{"compound": "Mo-site-doped 2H-MoSe2 (P63/mmc) with an atomic ratio V/(Mo + V) of 3.12% (5.0×10²⁰ cm⁻³)", "system": "bulk layered crystal, periodic array of neutral dopants, at the undoped r2SCAN+rVV10 lattice, no spin-orbit coupling", "method": "LAK on r2SCAN+rVV10 geometries", "remark": "the same calculation in HSE06 missed its lab check; the sampled k-points may miss some valleys", "optical effective mass for the same hole doping modelled by a uniform neutralising background instead of dopants [m0]": 0.988, "ħω_p (unscreened, undoped host with jellium background, equal hole density) [eV]": 0.839}
{"compound": "β-Si3N4(0001) with 6.0 NH2 and 6.0 NH per nm²", "system": "band of the rock of NH2 bonded to Si (the higher in wavenumber of 2 such; 4 modes per cell) at the reacting site after the step N-H* + MoF6 → N-MoF5* + HF, 1.5 nm² cell", "method": "r2SCAN+rVV10", "remark": "not checked against measurements; the product may have lower forms", "IR intensity per cell from the dynamic dipole normal to the surface [km/mol]": 20}
{"compound": "SiH3N(C(CH3)(NCH3))(CH3) on Co/Si-terminated CoSi(100)", "method": "RPBE//rev-vdW-DF2", "remark": "the same calculation in rev-vdW-DF2 missed its lab check on binding energies; some starts fell apart, so it may be short-lived", "G_ads (harmonic), 10 Pa, 200 °C [eV]": 0.59, "G_ads (harmonic), 10 Pa, 300 °C [eV]": 0.92, "G_ads (harmonic), 10 Pa, 400 °C [eV]": 1.25}
{"compound": "gaseous MoOCl3", "method": "ωB97X-D3(BJ)", "μ [D]": 0.93}
{"compound": "one Al atom on unsupported monolayer h-BN with a hole formed by removing one N and its three neighbours, its 6 rim atoms each bonded to one H", "method": "RPBE on r2SCAN+rVV10 geometries", "remark": "not checked against measurements", "penetration barrier through the sheet from the landing site [eV]": 1.13}
{"compound": "the gas-phase dissociative ionization e⁻ + GaH2(NH3) → GaH(NH3) + H⁺ + 2 e⁻", "method": "r2SCAN-D4//ωB97X-D3(BJ)", "remark": "not checked against measurements", "thermochemical threshold at 0 K [eV]": 15.74}
{"compound": "(0001)-oriented wurtzite GaN between short-circuited carbon-terminated TaC(111) electrodes", "system": "8 cation planes thick, rock-salt TaC strained to fit the film, single domain", "method": "LDA on r2SCAN+rVV10 geometries", "remark": "the same calculation in r2SCAN+rVV10 missed its lab check; an interface reacted; includes any change in the interface's bonding", "change in electron Schottky barrier height on polarization reversal (P away from minus toward the electrode) [eV]": -0.75}
{"compound": "amorphous Al2O3 with 7.2 OH per nm²", "system": "reaction WF6 → WF5* + F* at a full inhibitor layer of bis(dimethylamino)dimethylsilane (bound by SiMe2(NMe2)2 + H* → SiC4H12N* + C2H7N; 1.8 per nm²), 1.11 nm² cell", "method": "r2SCAN+rVV10", "remark": "not checked against measurements; from a constrained structure, not a true saddle; one patch of a glass that a learned potential made; other bonds change too; the slab has a lower form; the top may be a constrained point on the way into the layer", "energy of the transition state with respect to the separated reactants [eV]": -0.23, "ΔETS, inhibited minus uninhibited surface, each at its best site [eV]": 1.23}
{"compound": "amorphous HfO2 with 6.7 OH/nm²", "system": "reaction O-H* + Hf(MeCp)2Me2 → O-Hf(MeCp)Me2* + MeCpH (Hf(MeCp)2Me2 = dimethylbis(methylcyclopentadienyl)hafnium) at a full inhibitor layer of (dimethylamino)trimethylsilane (bound by SiMe3(NMe2) + H* → SiC3H9* + C2H7N; 2.5 per nm²), less one molecule per cell,, 1.19 nm² cell, gas at 10 Pa", "method": "transition-state theory on ωB97M-V//r2SCAN+rVV10", "remark": "not checked against measurements; one patch of a glass that a learned potential made; with estimated vibrations", "lg(k/s⁻¹) for the reaction starting from the adsorbed state, 250 °C": -15.8}
{"compound": "tetragonal P42/nmc phase of ZrO2 with Ge on 6.25% of the cation sublattice and charge-uncompensated vacancies on 3.12% of the O sublattice", "system": "stress-free, one quasi-random Zr30Ge2O62 cell", "method": "r2SCAN+rVV10", "CN_eff(Ge)": 3.1, "average bond length of Ge [Å]": 1.957, "CN_eff(Zr)": 6.4, "average bond length of Zr [Å]": 2.141, "CN_eff(O)": 3.2, "average bond length of O [Å]": 2.135}
{"compound": "Langmuir–Hinshelwood step SiBr* + H* → HBr* + Si* on Si-terminated tetragonal MoSi2(112)", "method": "rev-vdW-DF2", "Si-Br bond length in the transition state (breaking bond) [Å]": 3.24, "transition-state Br–H distance for the bond being formed [Å]": 1.72, "ν‡ (magnitude of the imaginary frequency, fixed slab) [cm⁻¹]": 202, "total net Bader charge of the adsorbed species in the TS geometry [e]": -0.32, "ΔZPE‡ (forward) [eV]": -0.11}
{"compound": "In in place of one Pt atom 2.3 Å below the Pt(111) surface", "method": "r2SCAN+rVV10 on rescaled rev-vdW-DF2 geometries", "remark": "the same calculation in rev-vdW-DF2 missed its lab check on pure metals", "substitution energy of In for Pt (In referenced to gas-phase InH3 minus 3/2 H2, Pt to solid Pt) [eV]": -3.99, "E_segr from a like site at 4.6 Å depth to this site (negative if exothermic) [eV]": -0.28}